Calculated properties

TaP4S4Cl5 (P-1); r²SCAN+rVV10; electron density of states mass: 12 m_e; effective density of conduction states at 300 K: 1e+21 per cm³; distance to the next conduction band: 0.00 eV; hole mass: 3.2 m_e; hole density of states mass: 3.0 m_e; effective density of valence states at 300 K: 1.3e+20 per cm³
Li2CuF4 (P4_122, No. 91); r2SCAN; calculated band gap: 1.63 eV
RbAu2As (Cmcm, No. 63); r²SCAN+rVV10; mean electron mass: 0.21 m_e
NbRh5Si (P4/mmm, No. 123); r2SCAN; wavelength (dip in reflectance): 690 nm; reflectance (dip in reflectance): 52 %
RhIr3Al4 (I4/mmm, No. 139); r2SCAN; interband ε2 (0.5 eV): 25; interband ε2 (0.75 eV): 27; interband ε2 (1 eV): 27; interband ε2 (1.25 eV): 24; interband ε2 (1.5 eV): 20; interband ε2 (2 eV): 15
VNi2Pt (I4/mmm, No. 139); r2SCAN; net moment: 0.00 μB/atom
Mg2Ni3O8 (C2/m, No. 12); r²SCAN+U; distance to the next valence band: 0.16 eV
Na2Ba3Pd (Cmmm, No. 65); r2SCAN; width of hyperbolic range: 0.00 eV; mean interband ε2 from 800 to 2500 nm: 23
MnZrF6 (R-3, No. 148); r²SCAN+U; electron mass (in the ab plane): 22 m_e; electron mass (along c): 48 m_e
ScIr2Si2 (I4/mmm, No. 139); r2SCAN; mean interband ε2 from 800 to 2500 nm: 24
C5H4N4O (C2/c, No. 15); HSE06; calculated least direct gap: 4.27 eV; calculated band gap with spin-orbit coupling: 3.91 eV
Mg6Pd2Sn (Immm, No. 71); r2SCAN; states at the Fermi level per eV per atom of its element (Pd 4d): 0.12; states at the Fermi level per eV per atom of its element (Sn 5s): 0.059; states at the Fermi level per eV per atom of its element (Sn 5p): 0.52
Mg6RuZn12 (R-3, No. 148); r2SCAN; interband ε2 (0.5 eV): 122; interband ε2 (0.75 eV): 78; interband ε2 (1 eV): 64; interband ε2 (1.25 eV): 51; interband ε2 (1.5 eV): 40; interband ε2 (2 eV): 24
TbFe6Ga6 (Immm); r2SCAN; elastic constant (C11): 242 GPa; elastic constant (C12): 59.5 GPa; elastic constant (C13): 84.1 GPa; elastic constant (C22): 259 GPa; elastic constant (C23): 45.7 GPa; elastic constant (C33): 248 GPa
CaPd5Ga7 (Imm2, No. 44); r2SCAN; energy of formation: -0.58 eV/atom
K2Li2US4 (C2/m); r2SCAN; nearest neighbours (Li–S): 2.42 Å; nearest neighbours (U–S): 2.71 Å; nearest neighbours (K–S): 3.29 Å